Q: What does LAK on r2SCAN geometries give for a Zn atom (bonded to 4 O; 3.77 Å from the defect) at an O vacancy (charge 0; the missing O was bonded to 2 In and 1 Ga; nearest metals Ga at 1.1 Å, In at 2.0 Å, In at 3.0 Å, Zn at 3.2 Å and In at 3.6 Å) in amorphous InGaZnO4 (cooled at 270 K/ps) (remark: such values missed their lab check; a learned potential made the glass; includes a lasting rearrangement of the glass)?
A: The quadrupole coupling C_Q of ⁶⁷Zn is -30.9 MHz.